DFT results

formula  system  functional  remark  E(+1/0) − E$_v$, 1L-WSe$_2$ [eV]
O vacancy near the interface between amorphous HfO$_2$ and monolayer WSe$_2$, HfO$_2$ on top  1.5 Å into the amorphous HfO2 from interface 2, at a site bonded to 3 Hf  HISS  one site in one model; one charge is only metastable; the same calculation in HSE06 missed its lab check  1.96